Simulation summary

According to RPBE//rev-vdW-DF2, adsorbed SiH on Si-terminated PtSi(011), with lattice axes ordered b < a < c (simulation cell of 1.58 nm² in the surface plane) (remark: not checked against measurements) has an adsorbate formation energy averaged over the layer, 12.0 nm⁻², with chemical potentials set by SiH4(g) and H2(g) of 0.07 eV.

According to r2SCAN+rVV10//rev-vdW-DF2, the (100) facet of TiN, N/Ti-terminated, with adsorbed CH3CH(CH3)O (simulation cell of 1.07 nm² in the surface plane) (remark: not checked against measurements; lies above a mixture of thinner and denser layers in rev-vdW-DF2) has an adsorbate formation energy, averaged over all adsorbates at 1.9/nm², with respect to CH4(g), H2O(g) and H2(g) of 0.80 eV and an adsorbate formation energy, averaged over all adsorbates at 2.8/nm², with respect to CH4(g), H2O(g) and H2(g) of 0.77 eV.

According to optB88-vdW//rev-vdW-DF2, an adlayer of atomic C on Al/Ni-terminated NiAl(110) (0.94 nm² cell) (remark: not checked against measurements; the surface itself rearranges) has an adsorbate formation energy averaged over the layer, 6.4 nm⁻², with chemical potentials set by CH4(g) and H2(g) of 2.66 eV and an adsorbate formation energy averaged over the layer, 8.5 nm⁻², with chemical potentials set by CH4(g) and H2(g) of 2.76 eV.

At the optB88-vdW//rev-vdW-DF2 level, F-covered NiSi2(111) surface with Si termination (atomic F adlayer) (simulation cell of 1.15 nm² in the surface plane) (remark: not checked against measurements; the surface itself rearranges; at best metastable in rev-vdW-DF2; may be far too high, as forms that rebuild the surface were set aside) shows an E_form per adsorbate (mean, 15.6 nm⁻², F2(g) reference) of -3.90 eV.

At the optB88-vdW//rev-vdW-DF2 level, I/Pt(111) adlayer system with atomic I (simulation cell of 1.29 nm² in the surface plane) shows an E_form per adsorbate (mean, 0.8 nm⁻², I2(g) reference) of -1.77 eV, an E_form per adsorbate (mean, 1.6 nm⁻², I2(g) reference) of -1.72 eV, an E_form per adsorbate (mean, 2.3 nm⁻², I2(g) reference) of -1.67 eV, an E_form per adsorbate (mean, 3.1 nm⁻², I2(g) reference) of -1.63 eV, an E_form per adsorbate (mean, 3.9 nm⁻², I2(g) reference) of -1.56 eV and an E_form per adsorbate (mean, 4.7 nm⁻², I2(g) reference) of -1.50 eV.

At the rev-vdW-DF2 level, an adlayer of CH on Si-terminated HfSi(210) (axes b < c < a) (1.07 nm² cell) (remark: not checked against measurements) shows an adsorbate formation energy averaged over the layer, 11.2 nm⁻², with chemical potentials set by CH4(g) and H2(g) of 1.57 eV.

At the rev-vdW-DF2 level, fluorine adatom layer on the RhAl(110) surface exposing both aluminum and rhodium (simulation cell of 1.01 nm² in the surface plane) (remark: not checked against measurements; the surface itself rearranges) shows an E_form per adsorbate (mean, 9.9 nm⁻², F2(g) reference) of -3.56 eV.

According to r2SCAN+rVV10//rev-vdW-DF2, a layer of adsorbed methylcyclopentadienyl on Ir(111) (simulation cell of 1.61 nm² in the surface plane) (remark: not checked against measurements; a forced packing, past saturation) has an adsorbate formation energy averaged over the layer, 4.3 nm⁻², with chemical potentials set by CH4(g) and H2(g) of 6.42 eV.

According to RPBE//rev-vdW-DF2, HCOO adsorbed on Ru(0001) (simulation cell of 1.02 nm² in the surface plane) (remark: a forced packing, past saturation) has an adsorbate formation energy, averaged over all adsorbates at 11.8/nm², with respect to H2O(g), CH4(g) and H2(g) of 3.04 eV.

At the rev-vdW-DF2 level, a layer of adsorbed CHC on β-Mo2N(001) with mixed Mo/N termination (simulation cell of 1.08 nm² in the surface plane) (remark: not checked against measurements) shows an adsorbate formation energy averaged over the layer, 9.3 nm⁻², with chemical potentials set by CH4(g) and H2(g) of 3.04 eV.

At the RPBE//rev-vdW-DF2 level, P/IrSi(011), Si-terminated, axes b < a < c (simulation cell of 1.57 nm² in the surface plane) (remark: not checked against measurements; the surface itself rearranges) shows an adsorbate formation energy averaged over the layer, 16.5 nm⁻², with chemical potentials set by PH3(g) and H2(g) of -0.09 eV.

At the r2SCAN+rVV10//rev-vdW-DF2 level, Si-terminated TaSi2(10-12) with an adlayer of NH (simulation cell of 1.53 nm² in the surface plane) (remark: not checked against measurements; the surface itself rearranges; at best metastable in rev-vdW-DF2) shows an adsorbate formation energy averaged over the layer, 16.4 nm⁻², with chemical potentials set by NH3(g) and H2(g) of -0.49 eV.